{"formula": "1st intermediate of aq. Si-O cleavage by HF (Si(OH)3-OSiH3, cluster model for SiO2)", "case": "2 further explicit waters, etchant at 1 mol/L, associative path; at this point: adduct", "xc": "ωB97M-V/SMD//B3LYP-D4", "Wiberg bond index of the Si–O bond to the leaving group": 0.48, "q_IAO(central Si) [e]": 1.91, "intrinsic atomic orbital (IAO) charge of the departing oxygen [e]": -0.97, "Si-F WBO (newly formed bond)": 0.49}
{"formula": "second intermediate in the aqueous cleavage of the Si-O bond of Si(OH)2F-OH by HF with H3O⁺", "case": "3 further explicit waters, etchant at 1 mol/L, its parts already together, associative path; at this point: adduct", "xc": "ωB97M-V/SMD//B3LYP-D4", "Wiberg bond index of the Si–O bond to the leaving group": 0.41, "q_IAO(central Si) [e]": 1.99, "intrinsic atomic orbital (IAO) charge of the departing oxygen [e]": -0.71}
{"formula": "first intermediate in the aqueous cleavage of the Si-O bond of Si(OH)3-OB(OH)3⁻ (a cluster model of borosilicate glass) by HF with H3O⁺", "case": "3 further explicit waters, etchant at 1 mol/L, its parts already together, associative path; at this point: adduct", "xc": "ωB97M-V/SMD//B3LYP-D4", "Wiberg bond index of the Si–O bond to the leaving group": 0.71, "q_IAO(central Si) [e]": 1.91, "intrinsic atomic orbital (IAO) charge of the departing oxygen [e]": -0.90, "Si-F WBO (newly formed bond)": 0.43}
{"formula": "the second transition state in the aqueous cleavage of the Si-O bond of Si(OH)3-OZr(OH)3 (a cluster model of a silicate of Zr) by HF with H3O⁺", "case": "3 further explicit waters, etchant at 1 mol/L, its parts already together, associative path; at this point: 3 H transfers", "xc": "ωB97M-V/SMD//B3LYP-D4", "Wiberg bond index of the Si–O bond to the leaving group": 0.57, "q_IAO(central Si) [e]": 1.90, "intrinsic atomic orbital (IAO) charge of the departing oxygen [e]": -0.91}
{"formula": "the first intermediate in the aqueous cleavage of the Si-O bond of Si(OSiH3)2(OH)-OSiH3 (a cluster model of SiO2) by HF2⁻ with NH4⁺", "case": "3 further explicit waters, etchant at 1 mol/L, its parts already together, associative path; at this point: adduct", "xc": "ωB97M-V/SMD//B3LYP-D4", "Wiberg bond index of the Si–O bond to the leaving group": 0.53, "q_IAO(central Si) [e]": 1.88, "intrinsic atomic orbital (IAO) charge of the departing oxygen [e]": -1.01, "Si-F WBO (newly formed bond)": 0.47}
{"formula": "fourth transition state in the aqueous cleavage of the Si-O bond of Si(OH)3-OSn(OH)3 (a cluster model of a silicate of Sn) by H3PO4", "case": "3 further explicit waters, etchant at 1 mol/L, associative path; at this point: H transfer", "xc": "ωB97M-V/SMD//B3LYP-D4", "Wiberg bond index of the Si–O bond to the leaving group": 0.58, "q_IAO(central Si) [e]": 1.88, "intrinsic atomic orbital (IAO) charge of the departing oxygen [e]": -0.85}
{"formula": "first intermediate in the aqueous cleavage of the Si-O bond of Si(OH)3-OB(OH)3⁻ (a cluster model of borosilicate glass) by water", "case": "3 further explicit waters, in pure water, associative path; at this point: adduct", "xc": "ωB97M-V/SMD//B3LYP-D4", "Wiberg bond index of the Si–O bond to the leaving group": 0.69, "q_IAO(central Si) [e]": 1.85, "intrinsic atomic orbital (IAO) charge of the departing oxygen [e]": -0.91}
{"formula": "intermediate in the aqueous cleavage of the Si-O bond of Si(OH)3-OSi(OH)3 (a cluster model of SiO2) by OH⁻ with N(CH3)4⁺", "case": "3 further explicit waters, etchant at 1 mol/L, its parts already together, associative path; at this point: adduct", "xc": "ωB97M-V/SMD//B3LYP-D4", "Wiberg bond index of the Si–O bond to the leaving group": 0.63, "q_IAO(central Si) [e]": 1.86, "intrinsic atomic orbital (IAO) charge of the departing oxygen [e]": -1.03}
{"formula": "first transition state in the aqueous cleavage of the Si-O bond of SiF3-OSO2OH (a cluster model of SiO2 in sulfuric acid) by HF with H3O⁺", "case": "3 further explicit waters, etchant at 1 mol/L, its parts already together, associative path; at this point: Si-F forms and H transfer", "xc": "ωB97M-V/SMD//B3LYP-D4", "Wiberg bond index of the Si–O bond to the leaving group": 0.70, "q_IAO(central Si) [e]": 2.10, "intrinsic atomic orbital (IAO) charge of the departing oxygen [e]": -0.95, "Wiberg bond order of the Si–F bond being formed": 0.17}
{"formula": "intermediate in the aqueous cleavage of the Si-O bond of Si(CH3)(OH)2-OSiH3 (a cluster model of a low-k organosilicate) by HO2⁻ (keeping its O-O bond)", "case": "3 further explicit waters, etchant at 1 mol/L, associative path; at this point: adduct", "xc": "ωB97M-V/SMD//B3LYP-D4", "Wiberg bond index of the Si–O bond to the leaving group": 0.54, "q_IAO(central Si) [e]": 1.76, "intrinsic atomic orbital (IAO) charge of the departing oxygen [e]": -1.05}
{"formula": "third intermediate in the aqueous cleavage of the Si-O bond of Si(OSiH3)2Cl-OSiH3 (a cluster model of SiO2) by water", "case": "3 further explicit waters, in pure water, associative path; at this point: adduct", "xc": "ωB97M-V/SMD//B3LYP-D4", "Wiberg bond index of the Si–O bond to the leaving group": 0.41, "q_IAO(central Si) [e]": 1.78, "intrinsic atomic orbital (IAO) charge of the departing oxygen [e]": -0.85}
{"formula": "first transition state in the aqueous cleavage of the Si-O bond of Si(NH2)2(OH)-OSiH3 (a cluster model of silicon oxynitride) by HF", "case": "3 further explicit waters, etchant at 1 mol/L, associative path; at this point: Si-O forms", "xc": "ωB97M-V/SMD//B3LYP-D4", "Wiberg bond index of the Si–O bond to the leaving group": 0.73, "q_IAO(central Si) [e]": 1.84, "intrinsic atomic orbital (IAO) charge of the departing oxygen [e]": -1.01, "Wiberg bond order of the Si–O bond being formed": 0.17}
{"formula": "the third transition state in the aqueous cleavage of the Si-O bond of SiF3-OB(OH)2 (a cluster model of borosilicate glass) by water (helped by H3PO4)", "case": "3 further explicit waters, etchant at 1 mol/L, associative path; at this point: H transfer", "xc": "ωB97M-V/SMD//B3LYP-D4", "Wiberg bond index of the Si–O bond to the leaving group": 0.44, "q_IAO(central Si) [e]": 2.03, "intrinsic atomic orbital (IAO) charge of the departing oxygen [e]": -0.78}
{"formula": "3rd TS for Si-O cleavage with HF2⁻(aq) as the etching species and the Si(OH)F2-OSiH3 cluster standing in for SiO2", "case": "6 further explicit waters, etchant at 1 mol/L, associative path; at this point: H transfer", "xc": "ωB97M-V/SMD//B3LYP-D4", "Wiberg bond index of the Si–O bond to the leaving group": 0.42, "q_IAO(central Si) [e]": 1.96, "intrinsic atomic orbital (IAO) charge of the departing oxygen [e]": -0.90}
{"formula": "the intermediate in the aqueous cleavage of the Si-O bond of Si(C(CH3)3)(OH)2-OSiH3 (a cluster model of a low-k film or a silane's monolayer) by OH⁻", "case": "3 further explicit waters, etchant at 1 mol/L, associative path; at this point: adduct", "xc": "ωB97M-V/SMD//B3LYP-D4", "Wiberg bond index of the Si–O bond to the leaving group": 0.54, "q_IAO(central Si) [e]": 1.73, "intrinsic atomic orbital (IAO) charge of the departing oxygen [e]": -1.04}
{"formula": "second intermediate in the aqueous cleavage of the Si-O bond of Si(OH)3-OSi(OH)3 (a cluster model of SiO2) by water (helped by H2SO4)", "case": "3 further explicit waters, etchant at 1 mol/L, its parts already together, associative path; at this point: adduct", "xc": "ωB97M-V/SMD//B3LYP-D4", "Wiberg bond index of the Si–O bond to the leaving group": 0.35, "q_IAO(central Si) [e]": 1.89, "intrinsic atomic orbital (IAO) charge of the departing oxygen [e]": -0.85}
{"formula": "first intermediate in the aqueous cleavage of the Si-O bond of Si((CH2)3NH2)(OH)2-OSiH3 (a cluster model of a low-k film or a silane's monolayer) by water", "case": "3 further explicit waters, in pure water, associative path; at this point: adduct", "xc": "ωB97M-V/SMD//B3LYP-D4", "Wiberg bond index of the Si–O bond to the leaving group": 0.59, "q_IAO(central Si) [e]": 1.76, "intrinsic atomic orbital (IAO) charge of the departing oxygen [e]": -1.04}
{"formula": "first transition state in the aqueous cleavage of the Si-O bond of Si(OSiH3)(OH)2-OSiH3 (a cluster model of SiO2) by water (helped by F⁻)", "case": "3 further explicit waters, etchant at 1 mol/L, associative path; at this point: Si-O forms", "xc": "ωB97M-V/SMD//B3LYP-D4", "Wiberg bond index of the Si–O bond to the leaving group": 0.69, "q_IAO(central Si) [e]": 1.88, "intrinsic atomic orbital (IAO) charge of the departing oxygen [e]": -1.02, "Wiberg bond order of the Si–O bond being formed": 0.23}
{"formula": "first transition state in the aqueous cleavage of the Si-O bond of Si(OSiH3)F2-OSiH3 (a cluster model of SiO2) by HF with HCl", "case": "3 further explicit waters, etchant at 1 mol/L, its parts already together, associative path; at this point: Si-F forms and H transfer", "xc": "ωB97M-V/SMD//B3LYP-D4", "Wiberg bond index of the Si–O bond to the leaving group": 0.75, "q_IAO(central Si) [e]": 2.01, "intrinsic atomic orbital (IAO) charge of the departing oxygen [e]": -1.01, "Wiberg bond order of the Si–F bond being formed": 0.21}
{"formula": "third intermediate in the aqueous cleavage of the Si-O bond of SiF3-OGe(OH)3 (a cluster model of SiGe's oxide) by water (helped by H3PO4)", "case": "3 further explicit waters, etchant at 1 mol/L, associative path; at this point: adduct", "xc": "ωB97M-V/SMD//B3LYP-D4", "Wiberg bond index of the Si–O bond to the leaving group": 0.70, "q_IAO(central Si) [e]": 2.03, "intrinsic atomic orbital (IAO) charge of the departing oxygen [e]": -0.97}
{"formula": "second intermediate in the aqueous cleavage of the Si-O bond of SiF3-OSi(OH)F2 (a cluster model of SiO2) by HF with H3O⁺", "case": "3 further explicit waters, etchant at 1 mol/L, its parts already together, associative path; at this point: adduct", "xc": "ωB97M-V/SMD//B3LYP-D4", "Wiberg bond index of the Si–O bond to the leaving group": 0.57, "q_IAO(central Si) [e]": 1.99, "intrinsic atomic orbital (IAO) charge of the departing oxygen [e]": -1.02}
{"formula": "the first intermediate in the aqueous cleavage of the Si-O bond of SiF3-OSi(CH3)3 (a cluster model of a silylated oxide or low-k film) by OH⁻", "case": "3 further explicit waters, etchant at 1 mol/L, associative path; at this point: adduct", "xc": "ωB97M-V/SMD//B3LYP-D4", "Wiberg bond index of the Si–O bond to the leaving group": 0.71, "q_IAO(central Si) [e]": 1.99, "intrinsic atomic orbital (IAO) charge of the departing oxygen [e]": -1.01}
{"formula": "intermediate in the aqueous cleavage of the Si-O bond of Si(OSiH3)(CH3)2-OSiH3 (a cluster model of a low-k organosilicate) by HF", "case": "3 further explicit waters, etchant at 1 mol/L, associative path; at this point: adduct", "xc": "ωB97M-V/SMD//B3LYP-D4", "Wiberg bond index of the Si–O bond to the leaving group": 0.65, "q_IAO(central Si) [e]": 1.69, "intrinsic atomic orbital (IAO) charge of the departing oxygen [e]": -0.98, "Si-F WBO (newly formed bond)": 0.43}
{"formula": "third transition state in the aqueous cleavage of the Si-O bond of SiF2-O in the ring SiF2O(SiH2O)4 (a cluster model of SiO2) by acid hydrolysis with H3O⁺", "case": "3 further explicit waters, etchant at 1 mol/L, associative path; at this point: H transfer", "xc": "ωB97M-V/SMD//B3LYP-D4", "Wiberg bond index of the Si–O bond to the leaving group": 0.39, "q_IAO(central Si) [e]": 1.99, "intrinsic atomic orbital (IAO) charge of the departing oxygen [e]": -0.85}